DFT results

When a C atom (in C4HF6; bonded to 2 F and C) of reacted hexafluorobutadiene (turned into C4HF6 (with H from the slab, on Hf and O)) on hydroxylated monoclinic HfO2(001), with 7.6 bridging OH per nm² (coverage 0.95 per nm²) is calculated with HSE06 ΔSCF on r2SCAN+rVV10 geometries (remark: not checked against measurements; other products may be lower; less sure, as electrons probably drifted into a level that the hole pulls down), the C 1s binding energy shift relative to C bonded to 2 F and C in gas-phase C4F6 is -0.63 eV.
We ran HSE06 ΔSCF on r2SCAN+rVV10 geometries on a C atom (in C2H8NOSi; bonded to 3 H and N; one of 2 alike) of the adsorbed product of the step O-SiH(NMe2)2* + H2O → O-SiH(NMe2)(OH)* + HNMe2 (earlier: SiH(NMe2)3 binds at O-H and loses NMe2 as HNMe2) on a-SiO2 with OH coverage of 4.1 nm⁻² (adsorbed at a surface density of 0.69 × 10¹⁴ per cm²) (remark: not checked against measurements; one small patch, and a learned potential made the glass; the surface is metastable, as it has a lower form; the product may have lower forms) and found that its shift in carbon 1s binding energy from that of carbon bonded to 3 H and N in tris(dimethylamino)silane vapour is 0.21 eV.
When a C atom (bonded to O and Cr; one of 3 alike) of intact adsorbed Cr(CO)6 on 0.25 ML O(hcp)/Ru(0001)-(2×2) (adsorbed at a surface density of 0.99 × 10¹⁴ per cm²) is calculated with r2SCAN ΔSCF on r2SCAN+rVV10 geometries (remark: not checked against measurements; at best metastable, as a reacted form is lower), the C 1s CLS with the bare substrate's work function added, vs. gaseous Cr(CO)6 (C site bonded to O and Cr) is -2.11 eV, the initial-state part of the C 1s shift (relative to C bonded to O and Cr in gaseous Cr(CO)6, after adding the adsorbate-free surface's work function) is 0.40 eV and the final-state (screening) part of the C 1s shift (relative to C bonded to O and Cr in gaseous Cr(CO)6, after adding the adsorbate-free surface's work function) is -2.51 eV.
When a C atom (in a molecule with no bond to the surface; bonded to H, 2 C and Ru; one of 8 alike) of intact adsorbed Ru(EtCp)2 on hydroxylated alpha-phase Al2O3 (0001) with 15.3 × 10¹⁴ bridging OH groups per cm² (adsorbed at a surface density of 0.73 × 10¹⁴ per cm²) is calculated with HSE06 ΔSCF on r2SCAN+rVV10 geometries (remark: not checked against measurements), the core-level C 1s binding-energy shift (relative to C bonded to H, 2 C and Ru in gaseous Ru(EtCp)2, a mean over 8 such atoms) is -0.95 eV.
When a C atom (in a molecule with no bond to the surface; bonded to 4 C) of intact adsorbed tBuCOOH on NH2/NH-terminated β-Si3N4(0001) with 6.0 NH2 nm⁻² and 6.0 NH nm⁻² (adsorbed at a surface density of 0.67 × 10¹⁴ per cm²) is calculated with HSE06 ΔSCF on r2SCAN+rVV10 geometries (remark: not checked against measurements), the core-level C 1s binding-energy shift (relative to C bonded to 4 C in gaseous tBuCOOH) is -1.74 eV.